Computed values

Within PBEsol, the Ca6 Ir1 Sr2 (111) surface [Fm-3m] (19.5 Å film) (remark: doubtful) is found to have a density of states within about 0.2 eV of the Fermi level of 0.785 states/eV per atom.

the Ge4 Ti3 Zr2 (100) surface [P2_1/c] (13.0 Å film) was studied in HISS, where its density of states within about 0.2 eV of the Fermi level equals 0.476 states/eV per atom.

Within PBEsol, the Al4 Co3 Cu1 (110) surface [P2/m] (9.2 Å film) is found to have a density of states within about 0.2 eV of the Fermi level of 0.665 states/eV per atom.

The (110) surface of MoIr3Al2 [P4/mmm] (6.1 Å film) was studied in r2SCAN+SOC, where its density of states within about 0.2 eV of the Fermi level equals 0.622 states/eV per atom.

Within r2SCAN+SOC, B1 Pt1 [P-3m1] is found to have a density of states within about 0.2 eV of the Fermi level of 0.085 states/eV per atom.

Within PBEsol, the Au1 Ni1 Zn3 (010) surface [P2_1/m] (5.5 Å film) (remark: doubtful) is found to have a density of states within about 0.2 eV of the Fermi level of 0.370 states/eV per atom.

the ordered Ba0.5Sr0.25Ca0.25 (110) surface [F-43m] (16.6 Å film) was studied in PBEsol (remark: doubtful), where its density of states within about 0.2 eV of the Fermi level equals 1.560 states/eV per atom.

Within PBEsol+SOC, the Mg1 Tm1 (110) surface [Pm-3m] (5.4 Å film) is found to have a density of states within about 0.2 eV of the Fermi level of 5.034 states/eV per atom, a largest spin moment on one atom of 1.044 μB and a largest orbital moment on one atom, in size of 2.019 μB.

Within GAM, the Ti2ZnN MAX phase (10-10) surface (12.9 Å film) is found to have a density of states within about 0.2 eV of the Fermi level of 0.689 states/eV per atom.

Within HSE06, the Cu1 Hf1 Pd1 Ti1 (110) surface [P4mm] (4.5 Å film) is found to have a density of states within about 0.2 eV of the Fermi level of 0.518 states/eV per atom.

Within r2SCAN+rVV10, FeCu2Al4 [I4/mmm] is found to have a density of states within about 0.2 eV of the Fermi level of 0.455 states/eV per atom.

Co1 Cr2 Se4 [C2/m] was studied in r2SCAN, where its density of states within about 0.2 eV of the Fermi level equals 0.380 states/eV per atom, its spin polarisation near the Fermi level equals 47.03 % and its largest spin moment on one atom equals 3.076 μB.

Within r2SCAN, the Hf2 S1 (11-20) surface [P6_3/mmc] (5.0 Å film) is found to have a density of states within about 0.2 eV of the Fermi level of 1.013 states/eV per atom.

A (100) film of ScHfSn (about 8 Å thick ({110} on the underlying tetragonal axes), with Lu for the outermost Sc) was studied in PBEsol, where its density of states within about 0.2 eV of the Fermi level equals 0.949 states/eV per atom.

Within GAM, the Co1 Ge2 Ir1 La1 (100) surface [I-4m2] (4.1 Å film) is found to have a density of states within about 0.2 eV of the Fermi level of 0.758 states/eV per atom.

the Sn1 Ta1 Ti1 (001) surface [I4/mmm] (21.9 Å film) was studied in r2SCAN+SOC, where its density of states within about 0.2 eV of the Fermi level equals 0.536 states/eV per atom.

Ba5 O4 [I4/m] was studied in PBEsol, where its density of states within about 0.2 eV of the Fermi level equals 0.338 states/eV per atom, its shear modulus (Hill average) equals 28.95 GPa, its Young's modulus (Hill average) equals 72.81 GPa, its elastic constant C11 equals 86.01 GPa, its elastic constant C12 equals 28.50 GPa and its elastic constant C13 equals 32.19 GPa.

Within r2SCAN, the Ca1 Ga3 Zn1 (100) surface [I4mm] (4.1 Å film) is found to have a density of states within about 0.2 eV of the Fermi level of 0.447 states/eV per atom.

Ga1 Ru1 U1 [P-62m] was studied in PBEsol, where its density of states within about 0.2 eV of the Fermi level equals 1.812 states/eV per atom, its spin polarisation near the Fermi level equals 50.90 % and its largest spin moment on one atom equals 1.282 μB.

the α-Co (0001) surface [P6_3/mmc] (9.9 Å film) was studied in r2SCAN, where its density of states within about 0.2 eV of the Fermi level equals 0.816 states/eV per atom, its spin polarisation near the Fermi level equals -68.38 %, its largest spin moment on one atom equals 1.975 μB and its orbital moment of the most magnetic element equals 0.085 μB.

A film, in (001) orientation, of Cu1 Nb2 (about 9 Å thick, with V for the outermost Nb) was studied in v2-sregTM, where its density of states within about 0.2 eV of the Fermi level equals 0.985 states/eV per atom, its spin polarisation near the Fermi level equals 9.06 % and its largest spin moment on one atom equals 1.665 μB.

the Ba3 O2 (110) surface [I4_1md] (8.2 Å film) was studied in HSE06, where its density of states within about 0.2 eV of the Fermi level equals 0.402 states/eV per atom.

Within HSEsol, a (100) film of YbRu2Si2 (about 8 Å thick, with Au for the outermost Ru) is found to have a density of states within about 0.2 eV of the Fermi level of 0.441 states/eV per atom.

the Ni1 Sn3 (0001) surface [P6_3/m] (7.9 Å film) was studied in BLYP (remark: doubtful), where its density of states within about 0.2 eV of the Fermi level equals 0.571 states/eV per atom.